Simulation summary

Crystal  Space group  System  Method  Electronic DOS in a window of about ±0.2 eV centered on the Fermi energy [states/eV per atom]
(0 0 1) VCu₂ surface  I4/mmm, No. 139  film 11.3 angstroms in thickness  HISS  0.695